ReCoSi [P-62m] was studied in DFT-PBEsol, where its average DOS within approximately ±0.4 eV of the Fermi level equals 0.849 states/eV per atom.
Within DFT (r2SCAN), ScMnF5 [C2/c] is found to have a theoretical widest DOS gap near the Fermi level EF of 3.472 eV and a theoretical ε(lowest unoccupied) − ε(highest occupied) of 3.472 eV.
Within DFT-PBEsol, the V_Ti^0 defect (site 3 of 3) in Zr3Ta2Ti3Si8 [Pm] (32-atom cell, from the pure elements) is found to have an E_f of 2.92 eV.
Within DFT (r2SCAN), the (100) surface plane of WRu4Al3 [I4/mmm] (8.5 Å film) is found to have a work function Φ of 4.87 eV.
Within hybrid DFT (HSE06), the V_Pt^0 defect in FePtNi2 [I4/mmm] (32-atom cell) is found to have an average DOS within approximately ±0.4 eV of the Fermi level of 0.310 states/eV per atom, a spin polarisation in the vicinity of the Fermi level of -30.05 %, a net spin magnetisation per cell of 42.57 Bohr magnetons and a highest spin magnetic moment among all atomic sites of 3.579 Bohr magnetons.
Within hybrid DFT (HSE06), the V_Pd^0 defect (site 2 of 3) in Pd5In6 [C2/m] (33-atom cell) is found to have an average DOS within approximately ±0.4 eV of the Fermi level of 0.278 states/eV per atom.
A sheet of Sn4PtS8Se2 [Cm] (2 layers) was studied in rVV10, where its theoretical energy gap equals 0.98 eV.
Within DFT (r2SCAN), Ag substituting for Pd (site 3 of 4) in Pd9NiIn2 [P4/mmm] (1 in 18) (remark: doubtful) is found to have a spin polarisation in the vicinity of the Fermi level of -27.80 %, a net spin magnetisation per cell of 3.968 Bohr magnetons and a highest spin magnetic moment among all atomic sites of 1.012 Bohr magnetons.
Within rVV10, Pd5Ag2Au [Cmmm] is found to have an average DOS within approximately ±0.4 eV of the Fermi level of 0.912 states/eV per atom.
Within hybrid DFT (HSE06), S substituting for I (site 2 of 2) in InSnI3 [Cmcm] (1 in 18) is found to have a theoretical widest DOS gap near the Fermi level EF of 0.863 eV, a theoretical ε(lowest unoccupied) − ε(highest occupied) of 0.863 eV, a net spin magnetisation per cell of 1 Bohr magnetons and a highest spin magnetic moment among all atomic sites of 0.270 Bohr magnetons.
The (11-20) surface plane of MnPtAl [P6_3/mmc] (8.6 Å film) was studied in DFT (r2SCAN), where its net magnetic moment μ equals 1.35 μB/atom.
Within BEEF-vdW, the Sn_Ga defect (next to 8 Ga and 1 Ge) in Ga8Ge [C2/m] (1 in 24) is found to have an average DOS within approximately ±0.4 eV of the Fermi level of 0.425 states/eV per atom.
A neutral Au vacancy (site 1 of 2) in Au4In10Bi [P-1] (30-atom cell) was studied in DFT (r2SCAN), where its average DOS within approximately ±0.4 eV of the Fermi level equals 0.375 states/eV per atom.
Within r2SCAN+SOC, the Au_Pd defect (site 1 of 2) in MgPd2Cu [I4/mmm] (1 in 16) (remark: doubtful: it includes the strain energy of another functional's geometry) is found to have a substitution energy of 0.23 eV.
Within hybrid DFT (HSE06), the Au_Ni defect in NiGa5 [I4/mcm] (1 in 4) (remark: doubtful) is found to have an average DOS within approximately ±0.4 eV of the Fermi level of 0.187 states/eV per atom.
The Cu_Zn defect (site 2 of 3) in Ba2Zn4AlSn3 [C222] (1 in 12) was studied in r2SCAN+rVV10 (remark: doubtful: it includes the strain energy of another functional's geometry), where its substitution energy equals 0.34 eV.
The (110) surface plane of TiVMoPt [F-43m] (6.5 Å film) was studied in MS0, where its theoretical energy gap equals 0.00 eV.
The (11-20) surface plane of Ir7Rh2 [P-31m] (9.4 Å film) was studied in PET-MAD-S 1.6 (machine-learned potential), where its surface energy σ equals 2.79 J m⁻².
Within DFT (r2SCAN), the (10-10) surface plane of Ca3IrIn3Ge2 [P-62m] (19.0 Å film) is found to have a work function Φ of 3.17 eV.
Within HSE06+D3, a 2D form of PH4I [P4/nmm] (1 layer) is found to have an IP of 6.79 eV.
The (100) surface of PtAl3 [Pnma] (3.4 Å film) was studied in DFT (LDA), where its work function Φ equals 4.73 eV.
Within DFT (r2SCAN), the Pt_Pd defect in LaYPd2 [P4/mmm] (1 in 16) is found to have a substitution energy of -0.84 eV.
Within r2SCAN+SOC, the Ca_Hf^0 defect in CaHfCu4Al2 [P-6m2] (32-atom cell) is found to have an average DOS within approximately ±0.4 eV of the Fermi level of 0.426 states/eV per atom.
Within SevenNet-0 (machine-learned potential), Co2AlGa [Fm-3m] is found to have an atomic volume of 11.8 A^3/atom.